Relaxed structures from a DFT study of these cases:
- tetrakis(dimethylamido)hafnium adsorbed on a full inhibitor layer of benzoic acid (bound by PhCOOH → C7H5O2* + ½ H2; 2.0 per nm²) on bare W(110)
- the reaction Hf(NMe2)4 → C8H23HfN4* + H* (by C-H scission; Hf(NMe2)4 = tetrakis(dimethylamido)hafnium) at a full inhibitor layer of benzoic acid (bound by PhCOOH → C7H5O2* + ½ H2; 2.0 per nm²) on bare W(110)
- the reaction Hf(NMe2)4 → Hf(NMe2)3* + NMe2* (Hf(NMe2)4 = tetrakis(dimethylamido)hafnium) at a full inhibitor layer of benzoic acid (bound by PhCOOH → C7H5O2* + ½ H2; 2.0 per nm²) on bare W(110)
- the reaction [C7H5O2]* + Hf(NMe2)4 → NMe2* + [C7H5O2]Hf(NMe2)3* (Hf(NMe2)4 = tetrakis(dimethylamido)hafnium) at a full inhibitor layer of benzoic acid (bound by PhCOOH → C7H5O2* + ½ H2; 2.0 per nm²) on bare W(110)
- tetrakis(dimethylamido)hafnium adsorbed on a full inhibitor layer of benzoic acid (bound by PhCOOH → C7H5O2* + ½ H2; 2.0 per nm²), less one molecule per cell, on bare W(110)
- the reaction Hf(NMe2)4 → C8H23HfN4* + H* (by C-H scission; Hf(NMe2)4 = tetrakis(dimethylamido)hafnium) at a full inhibitor layer of benzoic acid (bound by PhCOOH → C7H5O2* + ½ H2; 2.0 per nm²), less one molecule per cell, on bare W(110)

They can include metastable forms and reference structures, such as a clean host or a free molecule. Learned potentials proposed many of the starting structures, and made any amorphous part.

A slab (C21H15O6W84), relaxed in r2SCAN+rVV10 with the first 42 atoms held:
126
Lattice="12.9382 0 0 -5.9863 11.47 0 0 0 22.5" pbc="T T F"
W 3.862 0.273 6
W 11.586 0.819 6
W 6.373 1.365 6
W 1.159 1.912 6
W 8.883 2.458 6
W 3.669 3.004 6
W -1.545 3.55 6
W 6.179 4.096 6
W 0.965 4.643 6
W 8.69 5.189 6
W 3.476 5.735 6
W -1.738 6.281 6
W 5.986 6.827 6
W 0.772 7.374 6
W 8.497 7.92 6
W 3.283 8.466 6
W -1.931 9.012 6
W 5.793 9.558 6
W 0.579 10.104 6
W -4.635 10.651 6
W 3.09 11.197 6
W 0 0 8.235
W 7.724 0.546 8.235
W 2.51 1.092 8.235
W 10.235 1.639 8.235
W 5.021 2.185 8.235
W -0.193 2.731 8.235
W 7.531 3.277 8.235
W 2.317 3.823 8.235
W 10.042 4.37 8.235
W 4.828 4.916 8.235
W -0.386 5.462 8.235
W 7.338 6.008 8.235
W 2.124 6.554 8.235
W -3.09 7.101 8.235
W 4.635 7.647 8.235
W -0.579 8.193 8.235
W 7.145 8.739 8.235
W 1.931 9.285 8.235
W -3.283 9.832 8.235
W 4.441 10.378 8.235
W -0.772 10.924 8.235
W 6.38 1.355 10.438
W 0.761 7.369 10.441
W 3.084 11.186 10.447
W 3.864 0.285 10.475
W 11.602 0.821 10.482
W 1.181 1.91 10.467
W 8.901 2.451 10.475
W 3.667 3.033 10.477
W -1.534 3.555 10.47
W 6.19 4.106 10.478
W 0.961 4.64 10.45
W 8.67 5.166 10.465
W 3.487 5.754 10.485
W -1.763 6.285 10.464
W 5.983 6.822 10.496
W 8.483 7.889 10.476
W 3.274 8.465 10.485
W -1.943 9.031 10.454
W 5.786 9.548 10.46
W 0.575 10.098 10.49
W -4.634 10.647 10.471
W 0.079 0.04 12.625
W 10.26 1.609 12.561
W 5.066 2.174 12.601
W 2.263 3.83 12.596
W -0.423 5.432 12.63
W -3.093 7.096 12.567
W 1.916 9.26 12.606
W -3.257 9.871 12.6
W 7.744 0.51 12.714
W 2.484 1.086 12.673
W 7.551 3.25 12.688
W 10.026 4.327 12.741
W 4.828 4.96 12.724
W 2.091 6.549 12.717
W -0.605 8.202 12.72
W 7.149 8.736 12.702
W 4.437 10.357 12.685
W -0.774 10.93 12.69
W -0.223 2.7 12.796
W 7.358 5.96 12.765
W 4.61 7.647 12.798
O 3.036 2.722 14.305
C 4.299 3.256 14.549
C 6.392 10.295 14.546
C -1.193 4.237 14.603
C 5.167 0.935 14.705
O -0.532 3.066 14.749
O 10.406 4.241 14.728
O 4.408 4.549 14.723
C -1.184 6.756 14.673
C 0.965 7.979 14.656
C 6.326 0.048 14.757
C 5.385 2.365 14.807
C -0.471 5.484 14.797
C 0.981 5.51 14.771
O 7.709 5.986 14.766
H 6.997 11.203 14.788
C 7.659 0.592 14.946
C 7.838 2.011 14.945
C 6.743 2.92 14.876
C 1.719 6.738 14.88
C 6.253 7.868 14.92
C -0.481 8.003 14.876
C 7.074 9.041 14.88
C 4.963 10.448 14.857
H -2.238 6.721 14.973
C 4.808 7.947 14.976
H 1.466 8.884 15.008
C 4.196 9.257 14.951
H 4.23 0.565 15.106
H 1.473 4.598 15.098
H 0.177 10.536 15.187
H 8.794 2.403 15.275
H 6.864 3.903 15.321
H 8.025 9.053 15.397
H 3.203 9.335 15.371
H 4.641 11.346 15.371
H 2.418 11.449 15.434
C 6.836 6.62 15.528
H 2.586 6.742 15.526
H 4.342 7.154 15.548
H -0.943 8.772 15.481
O 6.516 6.255 16.634

A slab (C29H39HfN4O6W84), relaxed in r2SCAN+rVV10 with the first 42 atoms held:
163
Lattice="12.9382 0 0 -5.9863 11.47 0 0 0 30" pbc="T T F"
W 3.862 0.273 6
W 11.586 0.819 6
W 6.373 1.365 6
W 1.159 1.912 6
W 8.883 2.458 6
W 3.669 3.004 6
W -1.545 3.55 6
W 6.179 4.096 6
W 0.965 4.643 6
W 8.69 5.189 6
W 3.476 5.735 6
W -1.738 6.281 6
W 5.986 6.827 6
W 0.772 7.374 6
W 8.497 7.92 6
W 3.283 8.466 6
W -1.931 9.012 6
W 5.793 9.558 6
W 0.579 10.104 6
W -4.635 10.651 6
W 3.09 11.197 6
W 0 0 8.235
W 7.724 0.546 8.235
W 2.51 1.092 8.235
W 10.235 1.639 8.235
W 5.021 2.185 8.235
W -0.193 2.731 8.235
W 7.531 3.277 8.235
W 2.317 3.823 8.235
W 10.042 4.37 8.235
W 4.828 4.916 8.235
W -0.386 5.462 8.235
W 7.338 6.008 8.235
W 2.124 6.554 8.235
W -3.09 7.101 8.235
W 4.635 7.647 8.235
W -0.579 8.193 8.235
W 7.145 8.739 8.235
W 1.931 9.285 8.235
W -3.283 9.832 8.235
W 4.441 10.378 8.235
W -0.772 10.924 8.235
W 6.39 1.346 10.428
W 0.956 4.644 10.45
W 0.759 7.37 10.434
W 3.85 0.262 10.501
W 11.591 0.82 10.491
W 1.168 1.911 10.473
W 8.903 2.451 10.466
W 3.67 3.021 10.474
W -1.538 3.567 10.473
W 6.188 4.092 10.465
W 8.678 5.177 10.472
W 3.491 5.737 10.465
W -1.768 6.3 10.476
W 5.98 6.82 10.474
W 8.513 7.923 10.485
W 3.277 8.468 10.478
W -1.943 9.027 10.462
W 5.796 9.547 10.463
W 0.574 10.095 10.478
W -4.633 10.65 10.491
W 3.09 11.181 10.452
W -0.011 0.054 12.622
W 10.228 1.635 12.566
W 5.083 2.176 12.593
W 2.261 3.832 12.584
W -0.427 5.451 12.63
W -3.116 7.17 12.636
W 7.198 8.742 12.635
W 1.943 9.24 12.578
W 7.754 0.487 12.706
W 2.448 1.147 12.664
W 7.568 3.244 12.654
W 10.015 4.37 12.727
W 4.792 4.925 12.736
W 7.297 5.925 12.674
W 2.124 6.537 12.695
W 4.626 7.622 12.728
W -0.593 8.196 12.69
W -0.748 10.911 12.662
W -0.271 2.721 12.79
W 4.465 10.326 12.755
W -3.269 9.945 12.899
O 2.933 2.739 14.351
C 4.224 3.212 14.512
C -1.143 4.316 14.608
C 1.253 7.894 14.57
C 6.111 10.445 14.645
C 6.301 0.003 14.732
C 5.134 0.874 14.67
C 6.648 2.845 14.737
O 4.391 4.509 14.721
C -0.959 6.815 14.695
C 7.788 1.964 14.8
C 5.3 2.295 14.791
O -0.565 3.106 14.77
O 10.437 4.41 14.841
C 1.116 5.447 14.762
C -0.333 5.508 14.792
O 7.236 5.715 14.844
C -0.179 8.019 14.815
C 6.616 8.006 14.837
C 7.053 9.344 14.815
C 7.622 0.547 14.919
H 1.573 0.784 14.912
C 1.921 6.63 14.873
C 7.627 6.962 14.9
C 5.191 7.691 14.903
H 1.785 8.809 14.864
N -3.226 10.471 14.897
H 6.468 11.443 14.942
H 4.205 0.449 14.998
H -1.983 6.87 15.032
C 4.314 8.829 14.976
C 4.721 10.204 14.956
H 6.758 3.844 15.138
H 1.561 4.507 15.077
H 0.16 10.482 15.14
H 8.712 2.394 15.165
H -4.905 9.536 15.196
O 8.874 7.154 15.286
H 2.858 6.567 15.409
H 4.909 6.778 15.42
H 3.351 8.631 15.412
H -0.495 8.77 15.52
H 4.162 10.941 15.516
H 2.371 11.435 15.453
C 2.095 0.102 15.594
H -2.307 8.714 15.582
C -2.623 9.673 15.953
H 2.799 0.703 16.184
H -4.635 11.185 16.307
H -1.783 10.201 16.435
Hf 9.323 5.426 16.611
H -3.363 9.482 16.743
H 10.457 2.559 16.838
H 7.598 8.251 17.079
H 9.086 1.519 17.238
N 8.657 3.588 17.244
H -0.882 3.844 17.195
H 6.906 2.412 17.385
H 0.221 5.198 17.435
C 9.568 2.482 17.471
N -1.827 5.704 17.545
H 6.679 4.148 17.675
C 7.362 3.311 17.83
C -0.741 4.769 17.754
H -0.632 7.431 17.776
N 8.252 6.485 18.016
C 7.584 7.764 18.05
H -2.36 7.656 18.128
C -1.526 6.957 18.213
H 6.533 7.667 18.365
H 9.9 2.423 18.519
H -0.641 4.511 18.819
H 8.064 8.445 18.773
H 7.438 3.128 18.912
H -1.32 6.803 19.283
H 8.853 5.011 19.407
C 8.31 5.956 19.371
H 7.304 5.787 19.783
H 8.821 6.662 20.043

A slab (C29H39HfN4O6W84), relaxed in r2SCAN+rVV10 with the first 42 atoms held:
163
Lattice="12.9382 0 0 -5.9863 11.47 0 0 0 30" pbc="T T F"
W 3.862 0.273 6
W 11.586 0.819 6
W 6.373 1.365 6
W 1.159 1.912 6
W 8.883 2.458 6
W 3.669 3.004 6
W -1.545 3.55 6
W 6.179 4.096 6
W 0.965 4.643 6
W 8.69 5.189 6
W 3.476 5.735 6
W -1.738 6.281 6
W 5.986 6.827 6
W 0.772 7.374 6
W 8.497 7.92 6
W 3.283 8.466 6
W -1.931 9.012 6
W 5.793 9.558 6
W 0.579 10.104 6
W -4.635 10.651 6
W 3.09 11.197 6
W 0 0 8.235
W 7.724 0.546 8.235
W 2.51 1.092 8.235
W 10.235 1.639 8.235
W 5.021 2.185 8.235
W -0.193 2.731 8.235
W 7.531 3.277 8.235
W 2.317 3.823 8.235
W 10.042 4.37 8.235
W 4.828 4.916 8.235
W -0.386 5.462 8.235
W 7.338 6.008 8.235
W 2.124 6.554 8.235
W -3.09 7.101 8.235
W 4.635 7.647 8.235
W -0.579 8.193 8.235
W 7.145 8.739 8.235
W 1.931 9.285 8.235
W -3.283 9.832 8.235
W 4.441 10.378 8.235
W -0.772 10.924 8.235
W 6.38 1.349 10.436
W 0.96 4.642 10.448
W 0.759 7.362 10.44
W 3.08 11.185 10.443
W 3.849 0.251 10.501
W 11.592 0.827 10.47
W 1.179 1.909 10.459
W 8.896 2.455 10.47
W 3.67 3.028 10.464
W -1.538 3.562 10.464
W 6.186 4.099 10.471
W 8.667 5.176 10.466
W 3.491 5.746 10.478
W -1.765 6.293 10.466
W 5.99 6.822 10.493
W 8.506 7.933 10.5
W 3.276 8.461 10.485
W -1.936 9.027 10.461
W 5.787 9.55 10.454
W 0.574 10.089 10.492
W -4.635 10.638 10.484
W 0.037 0.05 12.583
W 2.466 1.119 12.648
W 10.237 1.622 12.555
W 5.064 2.168 12.585
W 2.264 3.826 12.583
W -0.435 5.418 12.632
W -3.089 7.139 12.578
W 1.943 9.231 12.604
W 7.749 0.509 12.7
W 7.547 3.261 12.688
W 10.012 4.348 12.741
W 4.822 4.944 12.724
W 7.341 5.958 12.701
W 2.104 6.527 12.72
W -0.584 8.173 12.713
W 7.135 8.758 12.715
W 4.421 10.385 12.676
W -0.744 10.907 12.678
W -0.238 2.696 12.765
W 4.613 7.638 12.775
W -3.277 9.914 12.92
O 3.045 2.742 14.326
C 4.327 3.261 14.509
C 6.284 10.336 14.513
C -1.194 4.185 14.589
C 1.154 7.804 14.646
C 6.377 0.045 14.724
C 5.213 0.93 14.673
O -0.566 2.995 14.737
O 10.406 4.232 14.741
O 4.456 4.552 14.747
C -1.061 6.7 14.673
H 6.904 11.227 14.743
C 5.413 2.359 14.783
C -0.418 5.397 14.798
C 1.027 5.35 14.753
C -0.294 7.918 14.847
C 6.039 7.909 14.814
C 6.935 9.054 14.828
C 7.703 0.597 14.927
C 7.873 2.018 14.915
C 6.769 2.919 14.853
O 7.526 6.044 14.859
C 1.82 6.529 14.89
C 4.605 8.06 14.947
N -3.292 10.292 14.941
C 4.886 10.551 14.868
H 1.807 0.764 15.046
H 1.481 4.405 15.043
H -2.112 6.691 14.976
H 1.686 8.682 15.007
C 4.068 9.408 14.953
H 4.287 0.536 15.06
H 0.231 10.526 15.144
H 8.832 2.412 15.238
H 10.582 0.019 15.325
H 6.876 3.909 15.28
H 2.74 6.441 15.443
C 6.614 6.694 15.429
H 3.092 9.547 15.396
H 2.464 11.466 15.423
H -2.625 8.383 15.515
H -0.641 8.667 15.54
H 7.804 9.021 15.462
H 4.129 7.323 15.578
C -3.818 11.426 15.688
C -2.863 9.343 15.951
H -4.653 11.111 16.334
H 2.925 0.382 16.365
H -1.999 9.719 16.522
O 6.187 6.362 16.592
H 8.601 4.357 16.681
H -3.661 9.186 16.695
H 3.947 2.732 17.034
H 9.946 5.327 17.24
H 6.014 1.387 17.287
C 9.215 4.574 17.563
H 9.764 3.656 17.815
H 3.849 4.308 17.817
C 4.24 3.287 17.934
N 5.683 3.298 18.115
C 6.247 1.969 18.188
Hf 6.455 5.147 18.221
H 7.333 2.023 18.285
N 8.4 5.048 18.673
H 3.726 2.836 18.796
H 5.854 1.415 19.053
H 6.673 7.753 19.141
H -3.03 6.217 19.574
H 5.056 8.137 19.741
C 9.185 5.427 19.824
N 5.554 6.073 19.757
C 5.919 7.473 19.888
H 9.758 4.575 20.215
H 4.317 4.609 20.592
H 8.537 5.793 20.622
H 3.637 6.248 20.629
C 4.563 5.663 20.725
H 6.348 7.689 20.877
H 4.929 5.798 21.753

A slab (C22H34HfN4O4W84), relaxed in r2SCAN+rVV10 with the first 42 atoms held:
149
Lattice="12.9382 0 0 -5.9863 11.47 0 0 0 27.5" pbc="T T F"
W 3.862 0.273 6
W 11.586 0.819 6
W 6.373 1.365 6
W 1.159 1.912 6
W 8.883 2.458 6
W 3.669 3.004 6
W -1.545 3.55 6
W 6.179 4.096 6
W 0.965 4.643 6
W 8.69 5.189 6
W 3.476 5.735 6
W -1.738 6.281 6
W 5.986 6.827 6
W 0.772 7.374 6
W 8.497 7.92 6
W 3.283 8.466 6
W -1.931 9.012 6
W 5.793 9.558 6
W 0.579 10.104 6
W -4.635 10.651 6
W 3.09 11.197 6
W 0 0 8.235
W 7.724 0.546 8.235
W 2.51 1.092 8.235
W 10.235 1.639 8.235
W 5.021 2.185 8.235
W -0.193 2.731 8.235
W 7.531 3.277 8.235
W 2.317 3.823 8.235
W 10.042 4.37 8.235
W 4.828 4.916 8.235
W -0.386 5.462 8.235
W 7.338 6.008 8.235
W 2.124 6.554 8.235
W -3.09 7.101 8.235
W 4.635 7.647 8.235
W -0.579 8.193 8.235
W 7.145 8.739 8.235
W 1.931 9.285 8.235
W -3.283 9.832 8.235
W 4.441 10.378 8.235
W -0.772 10.924 8.235
W 6.395 1.367 10.448
W 8.67 5.169 10.445
W 0.783 7.364 10.447
W -1.93 9.022 10.422
W 3.094 11.192 10.441
W 3.867 0.277 10.457
W 11.605 0.839 10.496
W 1.149 1.899 10.497
W 8.893 2.46 10.469
W 3.639 2.999 10.473
W -1.537 3.561 10.477
W 6.161 4.085 10.467
W 0.973 4.635 10.471
W 3.493 5.745 10.501
W -1.757 6.288 10.45
W 5.986 6.844 10.485
W 8.494 7.925 10.458
W 3.284 8.449 10.497
W 5.792 9.554 10.511
W 0.587 10.098 10.473
W -4.644 10.659 10.484
W -3.088 7.054 12.519
W 10.214 1.643 12.56
W 5.018 2.182 12.641
W 4.885 4.974 12.615
W -0.417 5.47 12.634
W 7.358 5.997 12.598
W 1.904 9.307 12.62
W -3.217 9.865 12.596
W 4.373 10.385 12.598
W -0.801 10.934 12.596
W 7.705 0.546 12.724
W 2.464 1.03 12.73
W 7.545 3.304 12.739
W 2.377 3.809 12.72
W 2.12 6.537 12.726
W -0.594 8.225 12.684
W 7.244 8.702 12.717
W -0.226 2.745 12.771
W 10.021 4.362 12.762
W 6.853 11.464 12.84
W 4.655 7.702 12.897
H -2.816 8.925 14.391
C 5.583 0.86 14.588
C 3.48 2.269 14.613
C 5.74 3.324 14.628
C -1.187 4.321 14.601
C 0.921 8.079 14.592
O -0.482 3.179 14.741
O 2.88 3.464 14.705
C -1.207 6.847 14.651
O 2.72 1.193 14.752
C 4.917 2.146 14.814
O 10.409 4.28 14.752
C -0.498 5.583 14.8
C 0.946 5.608 14.785
C 1.677 6.844 14.85
C -0.515 8.103 14.842
H 10.109 0.178 14.921
C 7.031 0.731 14.854
C 7.799 1.958 14.856
C 7.187 3.276 14.88
H 5.247 4.269 14.887
H -2.259 6.803 14.939
H 1.406 9.009 14.913
H -1.017 11.45 14.86
H 8.643 6.505 14.97
H -3.734 10.406 14.95
N 12.219 0.043 15.129
N 4.611 7.935 15.149
N 8.122 8.587 15.055
C -3.583 9.336 15.12
H 3.146 9.448 15.102
H 1.427 4.717 15.16
H 10.933 1.732 15.258
H 8.795 1.927 15.277
Hf 6.223 9.372 15.334
H -0.949 8.886 15.449
C 10.93 0.657 15.474
H 7.652 4.038 15.496
H 5.684 6.179 15.491
H 2.501 6.873 15.536
H 1.362 11.414 15.533
C 8.27 7.266 15.679
C 3.719 8.885 15.837
H 0.495 1.625 15.878
H 3.984 6.011 15.855
C 4.833 6.7 15.926
H 1.211 0.041 16.033
C 0.272 0.582 16.089
H 7.316 6.913 16.067
H -3.065 9.219 16.081
H 4.268 9.65 16.433
H 8.961 7.317 16.528
H 10.728 0.545 16.552
H 3.057 8.414 16.565
H 5.041 6.905 16.98
H -0.124 0.489 17.107
H -4.488 9.833 17.371
N 6.412 9.248 17.453
C 7.7 9.499 18.082
H 4.494 8.698 18.199
C 5.501 8.925 18.537
H 8.085 8.599 18.587
H -5.317 10.282 18.852
H 5.856 8.051 19.108
H 5.428 9.755 19.257

A slab (C22H34HfN4O4W84), relaxed in r2SCAN+rVV10 with the first 42 atoms held:
149
Lattice="12.9382 0 0 -5.9863 11.47 0 0 0 27.5" pbc="T T F"
W 3.862 0.273 6
W 11.586 0.819 6
W 6.373 1.365 6
W 1.159 1.912 6
W 8.883 2.458 6
W 3.669 3.004 6
W -1.545 3.55 6
W 6.179 4.096 6
W 0.965 4.643 6
W 8.69 5.189 6
W 3.476 5.735 6
W -1.738 6.281 6
W 5.986 6.827 6
W 0.772 7.374 6
W 8.497 7.92 6
W 3.283 8.466 6
W -1.931 9.012 6
W 5.793 9.558 6
W 0.579 10.104 6
W -4.635 10.651 6
W 3.09 11.197 6
W 0 0 8.235
W 7.724 0.546 8.235
W 2.51 1.092 8.235
W 10.235 1.639 8.235
W 5.021 2.185 8.235
W -0.193 2.731 8.235
W 7.531 3.277 8.235
W 2.317 3.823 8.235
W 10.042 4.37 8.235
W 4.828 4.916 8.235
W -0.386 5.462 8.235
W 7.338 6.008 8.235
W 2.124 6.554 8.235
W -3.09 7.101 8.235
W 4.635 7.647 8.235
W -0.579 8.193 8.235
W 7.145 8.739 8.235
W 1.931 9.285 8.235
W -3.283 9.832 8.235
W 4.441 10.378 8.235
W -0.772 10.924 8.235
W 8.669 5.169 10.447
W -1.759 6.288 10.45
W 0.784 7.366 10.445
W -1.931 9.021 10.423
W 3.094 11.193 10.443
W 3.868 0.277 10.454
W 11.604 0.838 10.493
W 6.395 1.364 10.451
W 1.152 1.901 10.494
W 8.893 2.459 10.471
W 3.64 2.998 10.472
W -1.539 3.56 10.476
W 6.161 4.085 10.468
W 0.973 4.636 10.47
W 3.494 5.745 10.502
W 5.983 6.845 10.487
W 8.491 7.924 10.458
W 3.282 8.451 10.499
W 5.789 9.554 10.512
W 0.587 10.096 10.473
W -4.642 10.657 10.482
W -3.086 7.058 12.522
W 10.22 1.635 12.567
W 5.019 2.178 12.64
W 4.884 4.971 12.613
W -0.419 5.469 12.63
W 7.356 5.998 12.597
W 1.916 9.306 12.632
W -3.222 9.864 12.594
W 4.373 10.371 12.608
W -0.802 10.928 12.595
W 7.703 0.544 12.728
W 2.467 1.029 12.722
W 7.543 3.305 12.742
W 2.377 3.808 12.721
W 2.119 6.533 12.728
W -0.595 8.226 12.681
W 7.241 8.706 12.71
W 12.84 0.003 12.82
W -0.219 2.753 12.761
W 10.02 4.364 12.761
W 4.649 7.704 12.924
H -2.828 8.955 14.514
C 5.586 0.853 14.582
C 3.477 2.257 14.612
C 5.732 3.318 14.626
C -1.193 4.329 14.594
C -1.193 6.859 14.647
C 0.956 8.051 14.557
O 2.717 1.181 14.748
O -0.485 3.188 14.732
O 2.873 3.451 14.706
C 4.914 2.137 14.809
O 10.403 4.292 14.752
C -0.498 5.586 14.797
C 0.943 5.589 14.789
H 8.491 6.486 14.833
C 1.696 6.807 14.848
C -0.482 8.108 14.831
H 1.466 8.992 14.833
H 10.066 0.174 14.914
C 7.032 0.732 14.862
H 10.862 1.785 14.904
C 7.791 1.962 14.874
C 7.177 3.276 14.885
H 5.229 4.256 14.884
H -2.243 6.829 14.942
H -3.808 10.417 14.945
H -1.013 11.441 14.852
N 12.18 0.109 15.081
N 8.079 8.584 15.05
H 1.409 4.689 15.162
N 4.675 7.859 15.19
C -3.641 9.362 15.179
C 10.895 0.767 15.327
H 8.783 1.936 15.3
Hf 6.197 9.429 15.292
H 5.759 6.086 15.401
H 7.638 4.043 15.497
H 2.525 6.813 15.532
H -0.892 8.889 15.458
H 1.364 11.412 15.536
C 8.246 7.236 15.612
H 0.595 1.626 15.751
H 3.962 9.781 15.795
H 4.082 5.926 15.895
C 4.944 6.603 15.904
H 2.742 8.587 15.859
C 0.239 0.643 16.042
C 3.804 8.705 16.02
H 7.346 6.907 16.128
H -4.881 11.457 16.104
H -3.21 9.315 16.188
H 9.061 7.211 16.342
H 10.715 0.907 16.403
H 5.225 6.798 16.949
H -0.209 0.699 17.038
H 4.01 8.535 17.078
N 6.389 9.487 17.395
H 8.275 8.57 17.657
H 4.602 10.596 17.724
C 7.539 9.147 18.21
C 5.455 10.184 18.264
H -4.896 10.05 18.597
H 5.941 11.025 18.783
H 7.247 8.551 19.089
H 5.058 9.522 19.052

A slab (C22H34HfN4O4W84), relaxed in r2SCAN+rVV10 with the first 42 atoms held:
149
Lattice="12.9382 0 0 -5.9863 11.47 0 0 0 27.5" pbc="T T F"
W 3.862 0.273 6
W 11.586 0.819 6
W 6.373 1.365 6
W 1.159 1.912 6
W 8.883 2.458 6
W 3.669 3.004 6
W -1.545 3.55 6
W 6.179 4.096 6
W 0.965 4.643 6
W 8.69 5.189 6
W 3.476 5.735 6
W -1.738 6.281 6
W 5.986 6.827 6
W 0.772 7.374 6
W 8.497 7.92 6
W 3.283 8.466 6
W -1.931 9.012 6
W 5.793 9.558 6
W 0.579 10.104 6
W -4.635 10.651 6
W 3.09 11.197 6
W 0 0 8.235
W 7.724 0.546 8.235
W 2.51 1.092 8.235
W 10.235 1.639 8.235
W 5.021 2.185 8.235
W -0.193 2.731 8.235
W 7.531 3.277 8.235
W 2.317 3.823 8.235
W 10.042 4.37 8.235
W 4.828 4.916 8.235
W -0.386 5.462 8.235
W 7.338 6.008 8.235
W 2.124 6.554 8.235
W -3.09 7.101 8.235
W 4.635 7.647 8.235
W -0.579 8.193 8.235
W 7.145 8.739 8.235
W 1.931 9.285 8.235
W -3.283 9.832 8.235
W 4.441 10.378 8.235
W -0.772 10.924 8.235
W 6.394 1.365 10.447
W 8.664 5.166 10.437
W 0.784 7.367 10.449
W -1.918 9.015 10.42
W 3.094 11.195 10.441
W 3.862 0.268 10.463
W 11.602 0.844 10.494
W 1.151 1.902 10.493
W 8.891 2.461 10.47
W 3.641 2.998 10.472
W -1.538 3.563 10.477
W 6.16 4.083 10.466
W 0.975 4.638 10.473
W 3.495 5.746 10.5
W -1.755 6.284 10.453
W 5.984 6.845 10.48
W 8.504 7.937 10.464
W 3.285 8.452 10.499
W 5.791 9.559 10.504
W 0.586 10.094 10.476
W -4.65 10.667 10.478
W -3.112 7.039 12.507
W 10.214 1.648 12.562
W 5.022 2.176 12.64
W 4.887 4.971 12.615
W -0.409 5.469 12.641
W 7.352 6.001 12.588
W 1.923 9.309 12.623
W 4.377 10.389 12.596
W -0.805 10.929 12.593
W 7.71 0.549 12.722
W 2.465 1.034 12.739
W 7.548 3.307 12.743
W 2.384 3.811 12.713
W 2.124 6.543 12.722
W -0.567 8.198 12.707
W 7.22 8.706 12.708
W -3.247 9.877 12.692
W 12.846 0.01 12.821
W -0.224 2.744 12.764
W 10.027 4.374 12.772
W 4.666 7.706 12.904
H -2.295 8.464 13.443
C 5.588 0.851 14.587
C 3.493 2.273 14.614
C 5.755 3.317 14.629
C -1.155 4.31 14.606
C 1.022 8.03 14.614
O 2.719 1.206 14.75
O -0.473 3.154 14.735
O 2.909 3.473 14.7
C 4.928 2.14 14.812
O 10.44 4.291 14.758
C -0.434 5.551 14.825
C 1.011 5.557 14.777
C -1.11 6.819 14.767
C -3.625 9.522 14.838
H 10.126 0.121 14.902
C 7.034 0.717 14.853
C 7.807 1.941 14.856
C 7.201 3.263 14.884
H 5.265 4.263 14.892
H 8.846 6.644 14.853
C 1.753 6.785 14.862
C -0.407 8.066 14.88
N 8.123 8.661 14.928
H 1.525 8.955 14.916
H -1.02 11.444 14.853
H -2.157 6.803 15.044
H 1.485 4.659 15.143
N 12.24 0.066 15.151
H 10.893 1.711 15.2
N 4.653 7.935 15.165
H 3.223 9.48 15.18
H 8.8 1.904 15.281
Hf 6.256 9.398 15.341
H -3.815 10.504 15.269
H -0.835 8.891 15.434
H -2.816 9.069 15.418
C 10.924 0.642 15.452
H 7.668 4.021 15.503
H 5.758 6.189 15.48
H 2.617 6.792 15.496
H 1.362 11.398 15.529
C 8.381 7.367 15.552
H 0.45 1.689 15.924
H 7.454 6.903 15.887
C 3.771 8.865 15.893
H 4.088 6.028 15.972
C 4.937 6.722 15.957
H 1.195 0.121 16.134
C 0.245 0.644 16.139
H 9.029 7.484 16.426
H 10.704 0.564 16.529
H 4.326 9.58 16.542
H 3.084 8.368 16.581
H 5.215 6.958 16.989
H -0.189 0.555 17.142
H -4.298 9.694 17.207
N 6.573 9.258 17.433
C 7.903 9.487 17.981
H 4.676 8.797 18.288
H 8.252 8.615 18.555
C 5.706 9.011 18.571
H -5.031 10.342 18.674
H 6.062 8.152 19.162
H 5.686 9.873 19.256
